Crystal, Case, Method, Result
gallium nitride, vacant nitrogen site neighboring arsenic on the nitrogen site, DFT (r2SCAN), transition level (3+/+) above Ev -0.09 eV; donor level (+/0) above Ev 2.01 eV; acceptor level (0/-) above Ev 2.23 eV
weberite-type La3O7Ta(110) surface, "top layer a half-occupied layer of O, then 3 O, from the bulk band edges", DFT (r2SCAN), ionisation energy 6.42 eV